## amorphous SiO2 with 4.1 OH per nm², etch step (*O)Si(OH)3 + H2O(g) → *OH + Si(OH)4(g) (H2O breaking the last Si-O back bond, with a neighbouring group of the surface as the proton's relay; once the site has reacted with 1 H2O), at a site where one Si atom starts bonded to O at 1.61, O at 1.62, O at 1.63, O at 1.64 Å, 1.45 nm² cell
HSE06-D3(BJ)//r2SCAN+rVV10 results
remark: not checked against measurements; one patch of a glass that a learned potential made; one site of one small amorphous model; the surface is metastable, as it has a lower form
adsorption energy E_ads prior to reaction, with negative values for exothermic adsorption: -0.74 eV